{"formula": "clean monoclinic HfO2(001) slab", "case": "C atom (in C5H7O2; bonded to O and 2 C; one of 2 alike) of reacted acetylacetone (enol) (split into C5H7O2 (on Hf) and H (on O)), coverage 0.95 per nm²", "xc": "PBEsol ΔSCF on r2SCAN+rVV10 geometries", "remark": "not checked against measurements; the surface is metastable, as it has a lower form; other products may be lower; less sure, as electrons probably drifted into a level that the hole pulls down", "C 1s core-level binding energy shift ΔE_B referenced to C bonded to O and 2 C in the free Hacac molecule (1.31, 1.38 and 1.49 Å from its heavy neighbors) [eV]": 0.18}
{"formula": "gas-phase reaction Zr(CH3O)(MeCp)2(CH3) → Zr(cyclo[C(CH2)CHCHCHCH])(MeCp)(CH3) + CH3OH", "xc": "r2SCAN+rVV10//PBE0-D3(BJ)", "remark": "not checked against measurements", "Δ_rH(298 K) [kJ/mol]": 228.2}
{"formula": "polar orthorhombic (Pca21) HfO2 with Nd on 18.8% of the cation sites and compensating vacancies on 4.69% of the O sites", "case": "stress-free, one quasi-random Hf26Nd6O61 cell", "xc": "r²SCAN", "remark": "not checked against measurements; the polar phase is strongly distorted", "lattice parameter a [Å]": 5.285, "lattice constant b [Å]": 5.130, "c lattice parameter [Å]": 5.179}
{"formula": "the gas-phase ion-pair formation e⁻ + IrI(CO) → Ir(CO)⁺ + I⁻ + e⁻", "xc": "ωB97M-V//ωB97X-D3(BJ)", "remark": "not checked against measurements; a ground state's spin is unsure", "thermochemical threshold at 0 K [eV]": 7.82}
{"formula": "aqueous cleavage of the Si-H bond of Si(OSiH3)3-H (a cluster model of silicon's native oxide) by OH⁻ with N(CH3)4⁺", "case": "3 further explicit waters, etchant at 1 mol/L, its parts already together, associative path", "xc": "r2SCAN-D4/SMD//B3LYP-D4", "remark": "this method missed its lab check", "G(product complex) − G(separated reactants) at 25 °C [kJ/mol]": -104.4}
{"formula": "isolated neutral Ti–Zr atom pair", "case": "lowest electronic state found", "xc": "scalar-relativistic r2SCAN", "HOMO energy at 2 Å [eV]": -3.33}
{"formula": "Σ7 (111) twist grain boundary in fcc Al", "xc": "r²SCAN", "remark": "not checked against measurements", "work of separation into two free surfaces [J/m2]": 1.53}
{"formula": "gaseous Mo(C6H6)(CO)3", "case": "name: (benzene)tricarbonylmolybdenum", "xc": "binary-encounter-Bethe (BEB) theory on Hartree-Fock orbitals with an ωB97M-V threshold", "remark": "not checked against measurements; Hartree-Fock's electronic state may differ from DFT's", "maximum of the total ionization cross section σ_ion(E) for electron collisions [Å²]": 25.5, "energy of the electron-impact ionisation cross-section maximum [eV]": 80}
{"formula": "SiClI3* dissociation to SiClI2* + I* on the NiSi(111) surface exposing both Ni and Si", "xc": "RPBE//rev-vdW-DF2", "remark": "the saddle is mainly another motion than the bond's breaking", "saddle-point energy with respect to the gaseous reactant [eV]": 0.57}
{"formula": "isolated neutral Ga–Sb atom pair", "case": "lowest electronic state found, relative to the separate atoms", "xc": "scalar-relativistic PBE0", "remark": "not checked against measurements", "pair interaction energy at an interatomic distance of 2.2 Å [eV]": -0.988, "pair interaction energy at an interatomic distance of 2.4 Å [eV]": -1.560}
{"formula": "+2 charged peroxide defect (self-trapped holes) in amorphous indium gallium zinc oxide (In:Ga:Zn = 4:1:1)", "case": "on atoms within a few Å of an O site at the top of the valence band, originally bonded to Zn at 1.92 Å, Zn at 1.92 Å, In at 2.04 Å, Fermi level at the conduction band minimum, against the perfect film", "xc": "HSE", "remark": "a learned potential made the glass; not checked against measurements, and a related check on crystals missed; one site in one model", "formation energy in charge state +2 [eV]": 2.53}
{"formula": "amorphous SiO2 with 4.1 OH per 100 Å² of surface", "case": "bis(tert-butylimido)bis(dimethylamido)molybdenum adsorbed on a full inhibitor layer of (dimethylamino)trimethylsilane (bound by SiMe3(NMe2) + H* → SiC3H9* + C2H7N; 2.8 per nm²), less one molecule per cell,, 1.45 nm² cell, gas at 10 Pa", "xc": "transition-state theory on r2SCAN+rVV10", "remark": "not checked against measurements; one patch of a glass that a learned potential made; the slab has a lower form; with estimated vibrations", "lg θ_eq for molecular adsorption at 250 °C, with no reactions considered": -9.5}
{"formula": "extra H atom at an interstitial site near the amorphous SiO2/amorphous InGaZnO4 interface", "case": "1.9 Å into the amorphous InGaZnO4 from interface 2, bonded to 1 O at charge +1, bonded to 1 Zn at charge -1", "xc": "TASK", "remark": "one site in one model; the H stays a proton, with its electrons on the stack's own atoms; the same calculation in HSE06 missed its lab check", "effective correlation energy U (negative for negative-U behavior), charge state 0 [eV]": -1.81}
{"formula": "polar o-ZrO2 co-doped on the cation sublattice with Y (12.5%) and Mo (6.25%)", "case": "stress-free, one quasi-random Zr26Y4Mo2O64 cell", "xc": "GGA-PBEsol", "remark": "not checked against measurements", "lattice parameter a [Å]": 5.291, "lattice constant b [Å]": 5.082, "c lattice parameter [Å]": 5.098}
{"formula": "CH3CC(a) → CH2CC(a) + H(a) on the Ni(111) facet", "xc": "r2SCAN+rVV10//rev-vdW-DF2", "remark": "the same calculation in rev-vdW-DF2 missed its lab check", "transition-state energy relative to the adsorbed reactant [eV]": 0.79}
{"formula": "the aqueous cleavage of the In-N bond of [In(OH)3-NH2]⁻ (a cluster model of InN in an alkali) by H2O2 (keeping its O-O bond)", "case": "3 further explicit waters, etchant at 1 mol/L, a path on which the metal first binds the new group", "xc": "LC-ωPBE-D3(BJ)/SMD//B3LYP-D4", "remark": "this method missed its lab check; includes the metal's uptake of water; the metal may hold too few waters", "reactant-complex free energy at 25 °C, referenced to the free reactants [kJ/mol]": -62.4, "G(TS1) − ΣG(isolated reactants) at 25 °C (In–O bond formation and 2 H transfers) [kJ/mol]": -44.3, "relative free energy of the pre-cleavage intermediate carrying a new non-aqua ligand on the metal (25 °C, sum of isolated reactants set to zero) [kJ/mol]": -62.7, "ΔG_TS2 relative to the free reactants (In-N breaking, T = 25 °C) [kJ/mol]": -26.3, "G(product complex) − G(separated reactants) at 25 °C [kJ/mol]": -38.1}
{"formula": "RuO(dmpd) adsorbed on Ru(10-11)", "case": "dmpd: 2,4-dimethylpentadienyl", "xc": "rev-vdW-DF2", "Bader net charge Q_ads [e]": -0.89, "adsorbate-induced work function change, one adsorbate per 0.93 nm² [eV]": -1.10, "ω_max of the adsorbate (harmonic) [cm^-1]": 3098}
{"formula": "elementary step MoO(NH)Cl3* → MoONCl3* + H* on β-Mo2N(001) (Mo/N termination)", "xc": "r2SCAN+rVV10//rev-vdW-DF2", "remark": "this method puts whole depositions too far uphill", "ΔE of reaction with adsorbates at infinite separation [eV]": 0.75}
{"formula": "amorphous InGaZnO4 of low density (4.75 g/cm³)", "case": "O vacancy holding one H (charge 0; as H on metal; the missing O was bonded to 1 In, 1 Ga and 1 Zn; nearest metals Zn at 1.7 Å, Ga at 1.9 Å, In at 2.8 Å, Ga at 3.2 Å and Zn at 3.7 Å)", "xc": "HSE06 on r2SCAN geometries", "remark": "not checked against measurements; a learned potential made the glass; it may ionize in a larger cell; this form is never the stable one in HSE06", "rms EPR linewidth ΔB_rms (whole pattern, In, Ga and H hyperfine structure) [mT]": 493.0, "square root of the second central moment of the full EPR spectrum due to In, Ga and H hyperfine interactions without the nucleus contributing most [mT]": 45.2, "spin delocalization (participation ratio, fraction of the ~170-atom cell)": 0.034}
{"formula": "Ni2Al3", "sg": "No. 164", "case": "substitutional N (N_Al) in the off-centre configuration, the 1a Al site", "xc": "r2SCAN + defect scattering theory", "remark": "not checked against measurements", "orientationally averaged specific residual resistivity (dilute limit) [μΩ cm per at.%]": 39.4, "a-axis residual resistivity per atomic percent in the dilute limit [μΩ cm per at.%]": 28.4, "specific residual resistivity along the c axis (dilute limit) [μΩ cm per at.%]": 61.3}
{"formula": "gas-phase bond fission of RuH3 yielding RuH2 + H", "xc": "r2SCAN-D4//ωB97X-D3(BJ)", "remark": "not checked against measurements", "bond dissociation energy at 0 K [eV]": 2.63}
{"formula": "clean β-Ga2O3(010)", "case": "reaction Ga* + 3 HCl(g) + 2 CO(g) → Ga vacancy holding 3 H + GaCl3(CO)2(g) at a top Ga atom (originally bonded to 3 O), 1.37 nm² cell", "xc": "HSE06-D3(BJ)//r2SCAN+rVV10", "remark": "not checked against measurements; the surface is metastable, as it has a lower form", "overall ΔE per removed atom [eV]": -4.53}
{"formula": "rhodium silicide (RhSi)", "sg": "No. 198", "case": "isolated [100] nanowire with a diameter of 0.46 nm, made, 6 atoms per repeat, as Rh3Si3", "xc": "PBEsol on rescaled r2SCAN geometries", "remark": "partly reconstructed from the ideal cut", "N(E_F) [states/(eV atom)]": 0.535}
{"formula": "Al3Lu", "sg": "No. 221", "case": "native Al interstitial", "xc": "RPBE + transition-state theory with r2SCAN vibrations", "remark": "the same calculation in r2SCAN missed its lab check on diffusion in compounds; the barrier is too low for transition-state theory", "base-10 logarithm of the defect diffusivity in cm²/s at 300 °C": -3.8}